According to DFT-PBEsol, cobalt replacing aluminum at the 60-degree (1/2)⟨110⟩ dislocation in Al (space group Fm-3m) (slip vector 1/2⟨110⟩ on (111), line sense along ⟨110⟩, one defect per 8.5 Å of dislocation length) has a shortest interatomic distance to Co at the core of 2.56 Å, a Loewdin partial charge of the cobalt atom at the dislocation core of 0.49 e, a core-centre distance of the minimum-energy site of 2.9 Å and an excess Voronoi volume of the lowest-energy site, evaluated in the undecorated dislocation core of -2.3 %.